{"formula": "gas-phase reaction ZnMe(O2CH) → ZnHMe + CO2", "xc": "r2SCAN-D4//PBE0-D3(BJ)", "remark": "not checked against measurements", "ΔH(298 K) of reaction [kJ mol⁻¹]": 69.1}
{"formula": "gas-phase reaction TiCpH(NMe2)2 → TiCp(NMe2) + HNMe2", "xc": "r2SCAN-D4//PBE0-D3(BJ)", "remark": "not checked against measurements", "ΔH(298 K) of reaction [kJ mol⁻¹]": 210.8}
{"formula": "gas-phase reaction Si2Cl6 → SiCl2SiCl3 + Cl", "xc": "CCSD(T)//PBE0-D3(BJ)", "remark": "not checked against measurements", "enthalpy change for the reaction at 298 K [kJ mol⁻¹]": 444.2}
{"formula": "gas-phase reaction Al(CH3CH(CH2)CH3)2(CH3) → AlH(CH3CH(CH2)CH3)(CH3) + CH3C(CH2)CH3", "xc": "rev-vdW-DF2//PBE0-D3(BJ)", "remark": "the same calculation in ωB97M-V missed its lab check", "enthalpy change for the reaction at 298 K [kJ mol⁻¹]": 93.0}
{"formula": "the gas-phase ligand exchange Al(CH3)2Cl + Zn(C2H5)2 → Al(C2H5)(CH3)Cl + Zn(C2H5)(CH3)", "xc": "PBE0-D3(BJ)//ωB97X-D3(BJ)", "remark": "not checked against measurements", "molar reaction enthalpy ΔrH at T = 298 K [kJ mol⁻¹]": -3.5}
{"formula": "gas-phase reaction ZrCp(OiPr)3 → ZrCp(OH)(OiPr)2 + propene", "xc": "PBE0-D3(BJ)", "remark": "not checked against measurements", "ΔH(298 K) of reaction [kJ mol⁻¹]": 81.2, "reaction entropy at a temperature of 298 K and a pressure of 1 bar [J/(mol K)]": 189}
{"formula": "gas-phase reaction HfCp2(OiPr)2 → HfCp2H(OiPr) + Me2CO", "xc": "ωB97M-V//PBE0-D3(BJ)", "remark": "not checked against measurements", "ΔH(298 K) of reaction [kJ mol⁻¹]": 175.2, "ΔGr at 298 K and 1 bar [kJ mol⁻¹]": 116, "ΔGr at 500 K and 1 bar [kJ mol⁻¹]": 74, "ΔGr at 700 K and 1 bar [kJ mol⁻¹]": 33}
{"formula": "the gas-phase reaction ZrBr3 → ZrBr2 + Br", "xc": "r2SCAN+rVV10//PBE0-D3(BJ)", "remark": "not checked against measurements; a ground state's spin is unsure", "enthalpy change for the reaction at 298 K [kJ mol⁻¹]": 447.6}
{"formula": "formation of Ir(SiH2Cl)(CO)3 from IrCl(CO)3 and SiH2 via gas-phase insertion", "xc": "r2SCAN-D4//ωB97X-D3(BJ)", "remark": "the same calculation in ωB97M-V missed its lab check on transition metals' reaction enthalpies", "molar reaction enthalpy ΔrH at T = 298 K [kJ mol⁻¹]": -307.8}
{"formula": "gas-phase formation of BCl2I and AlClI2 from BCl3 and AlI3 via ligand exchange", "xc": "CCSD(T)//ωB97X-D3(BJ)", "remark": "not checked against measurements", "molar reaction enthalpy ΔrH at T = 298 K [kJ mol⁻¹]": 15.4}
{"formula": "the gas-phase reaction Al(C2H5)2(EtCp) → Al(C2H5)(EtCp) + C2H5", "xc": "ωB97M(2)//PBE0-D3(BJ)", "remark": "not checked against measurements", "enthalpy change for the reaction at 298 K [kJ mol⁻¹]": 306.6}
{"formula": "gas-phase reaction Al(iPr-amd)(CH3)2 → Al(CH3CH(CH2)NC(CH3)NCH(CH3)CH3)(CH3) + CH4", "case": "iPr-amd: N,N'-diisopropylacetamidinate", "xc": "optB88-vdW//PBE0-D3(BJ)", "remark": "not checked against measurements", "enthalpy change for the reaction at 298 K [kJ mol⁻¹]": 127.7}
{"formula": "gas-phase silylation Ru(EtCp)(dmpd) + SiH4 → Ru(SiH3)(dmpd) + EtCpH", "case": "EtCpH: 1-ethylcyclopentadiene, dmpd: 2,4-dimethylpentadienyl", "xc": "PW6B95-D3(BJ)//ωB97X-D3(BJ)", "remark": "not checked against measurements", "molar reaction enthalpy ΔrH at T = 298 K [kJ mol⁻¹]": 265.5}
{"formula": "the gas-phase reaction CH3CHCCCH2 → CH2CHCCCH2 + H", "xc": "r2SCAN+rVV10//PBE0-D3(BJ)", "enthalpy change for the reaction at 298 K [kJ mol⁻¹]": 307.0}
{"formula": "gas-phase reaction Zn(NMe2)2 + HF → ZnF(NMe2) + HNMe2", "xc": "r2SCAN-D4//PBE0-D3(BJ)", "remark": "not checked against measurements", "ΔH(298 K) of reaction [kJ mol⁻¹]": -59.2}
{"formula": "the gas-phase reaction SiCl3OCH(CH3)2 → CH3CHCH2 + SiCl3OH", "xc": "ωB97M-V//PBE0-D3(BJ)", "remark": "not checked against measurements", "enthalpy change for the reaction at 298 K [kJ mol⁻¹]": 69.2}
{"formula": "gas-phase protolysis IrCp(CO)2 + HI → IrI(CO)2 + CpH", "xc": "r2SCAN-D4//ωB97X-D3(BJ)", "remark": "the same calculation in ωB97M-V missed its lab check on transition metals' reaction enthalpies", "molar reaction enthalpy ΔrH at T = 298 K [kJ mol⁻¹]": 65.6}
{"formula": "gas-phase reaction RhCl3 → RhCl2 + Cl", "xc": "RPBE//PBE0-D3(BJ)", "remark": "not checked against measurements; a ground state's spin is unsure", "enthalpy change for the reaction at 298 K [kJ mol⁻¹]": 217.4}
{"formula": "gas-phase reaction ZnBr2 + HF → ZnFBr + HBr", "xc": "ωB97M(2)//PBE0-D3(BJ)", "remark": "not checked against measurements", "ΔH(298 K) of reaction [kJ mol⁻¹]": 76.4}
{"formula": "gas-phase reaction ZnCl(OEt) → ZnHCl + MeCHO", "xc": "ωB97M(2)//PBE0-D3(BJ)", "remark": "not checked against measurements", "ΔH(298 K) of reaction [kJ mol⁻¹]": 81.5}
{"formula": "gas-phase reaction Si(CH3)3(NHSi(CH3)3) + cyclo[CH2SiH2CH2SiH2] → Si(CH3)3(CH2SiH2CH2SiH2NHSi(CH3)3)", "case": "second reactant: a molecular model of a carbosilane ring of two Si; surface modeled: a low-k organosilicate", "xc": "r2SCAN-D4//ωB97X-D3(BJ)", "remark": "not checked against measurements", "molar reaction enthalpy ΔrH at T = 298 K [kJ mol⁻¹]": -90.0}
{"formula": "gas-phase reaction Nb(OiPr)5 + NH3 → Nb(NH2)(OiPr)4 + iPrOH", "xc": "r2SCAN-D4//PBE0-D3(BJ)", "remark": "not checked against measurements", "ΔH(298 K) of reaction [kJ mol⁻¹]": 52.4}
{"formula": "gas-phase reaction Al(CH3CH(CH3)O)(CH3)2 + cyclo[CH2SiH2CH2SiH2] → Al(CH2SiH2CH2SiH2OCH(CH3)2)(CH3)2", "case": "second reactant: a molecular model of a carbosilane ring of two Si; surface modeled: a low-k organosilicate", "xc": "ωB97M-V//ωB97X-D3(BJ)", "remark": "not checked against measurements; the new group bends back onto the metal, which a surface may not allow; the bond is only partly broken in the product", "molar reaction enthalpy ΔrH at T = 298 K [kJ mol⁻¹]": -129.3, "molar Gibbs energy change on reaction at 100 °C and a pressure of 1 bar [kJ mol⁻¹]": -51.9, "molar Gibbs energy change on reaction at 200 °C and a pressure of 1 bar [kJ mol⁻¹]": -31.9, "molar Gibbs energy change on reaction at 300 °C and a pressure of 1 bar [kJ mol⁻¹]": -12.2, "molar Gibbs energy change on reaction at 400 °C and a pressure of 1 bar [kJ mol⁻¹]": 7.2}
{"formula": "gas-phase formation of AlCl2I and SiH2ClI from AlCl3 and SiH2I2 via ligand exchange", "xc": "ωB97M-V//ωB97X-D3(BJ)", "remark": "not checked against measurements", "molar reaction enthalpy ΔrH at T = 298 K [kJ mol⁻¹]": -2.0, "molar Gibbs energy change on reaction at 100 °C and a pressure of 1 bar [kJ mol⁻¹]": -7.8, "molar Gibbs energy change on reaction at 200 °C and a pressure of 1 bar [kJ mol⁻¹]": -9.3, "molar Gibbs energy change on reaction at 300 °C and a pressure of 1 bar [kJ mol⁻¹]": -10.9, "molar Gibbs energy change on reaction at 400 °C and a pressure of 1 bar [kJ mol⁻¹]": -12.4}